First-principles data

When an O atom (bonded to 1 Ga and 3 Zn; 3.24 Å from the defect) at interstitial H (charge -1; as a hydroxyl; nearest metals Ga at 2.4 Å, Ga at 2.5 Å, Zn at 2.5 Å, Zn at 3.2 Å and In at 3.4 Å) in amorphous InGaZnO$_4$ with a low mass density of 4.75 g cm⁻³ is calculated with HSE06 on r2SCAN geometries (remark: such values missed their lab check; a learned potential made the glass; metals trap two of the electrons, and in HSE06 such forms are almost never as stable as charge +1; includes a lasting rearrangement of the glass), the ¹⁷O QCC (C_Q) is -2.06 MHz.